According to PBEsol+D3, Cs2Rb2HgSb2 in R-3m, #166 has an electron band mass of 0.27 mₑ.